{"formula": "europium copper antimonide EuCuSb", "sg": "#194", "case": "germanium on the antimony site, substitution level 1/8", "xc": "DFT-PBEsol", "spin polarization around the Fermi energy [%]": 95.98, "M_tot per cell [μB]": 55.19, "largest local spin magnetic moment μ_spin [μB]": 6.803}
{"formula": "intermetallic NiPd7Cu4Sn4", "sg": "#215", "xc": "MACE-MPA-0 (machine-learned potential)", "Γ-point frequency of the computational cell's topmost phonon branch [cm^-1]": 185.1}
{"formula": "tantalum molybdenum nitride TaMo2N3", "sg": "#162", "case": "(10-10) face, 8.6 Å thick", "xc": "DFT-HSE06", "density of electronic states g(E) within roughly 0.2 eV on either side of the Fermi level [states/eV per atom]": 0.389}
{"formula": "intermetallic Pd5Sn", "sg": "#65", "case": "neutral palladium-site vacancy (site 1 of 3), cell size N_atoms = 36", "xc": "DFT-r2SCAN", "mean outward relaxation of the nearest neighbours around the defect [Å]": -0.048, "maximum change in position of a host atom [Å]": 0.077}
{"formula": "RhTeBr", "sg": "#156", "xc": "DFT (LDA)", "CBM effective mass [mₑ]": 0.86}
{"formula": "Fe8CoRhPt2", "sg": "C2/m", "xc": "SevenNet-l3i5 (machine-learned potential)", "mean atomic volume [Å³/atom]": 12.6}
{"formula": "scandium platinum selenide Sc6PtSe2", "sg": "#189", "case": "neutral platinum antisite on the scandium site (4-fold site), cell size N_atoms = 27", "xc": "HISS", "density of electronic states g(E) within roughly 0.4 eV on either side of the Fermi level [states/eV per atom]": 0.539}
{"formula": "HfPtGe", "sg": "Pnma", "case": "neutral Ge vacancy, 24-atom cell, from the pure elements", "xc": "DFT-HSE06", "remark": "doubtful: it includes the strain energy of another functional's geometry", "formation enthalpy [eV]": 2.48}
{"formula": "GaAl6P6As", "sg": "#160", "case": "neutral fluorine interstitial, cell size N_atoms = 42", "xc": "DFT-HSE06", "calculated widest band gap in the vicinity of the Fermi level [eV]": 2.059, "calculated electronic gap between occupied and empty levels [eV]": 0.000}
{"formula": "magnesium palladium fluoride MgPdF4", "sg": "#65", "case": "(010) face, 13.3 Å thick", "xc": "SevenNet-l3i5 (machine-learned potential)", "γ_surf [J/m²]": 0.24}
{"formula": "magnesium bismuth oxide MgBiO3", "sg": "#146", "xc": "LAK", "remark": "doubtful: it includes the strain energy of another functional's geometry", "ΔHf [eV per atom]": -1.83}
{"formula": "sodium gallium iodide Na4GaI5", "sg": "#12", "case": "(110) face, 8.6 Å thick", "xc": "DFT-HSE06", "γ_surf [J/m²]": 0.19}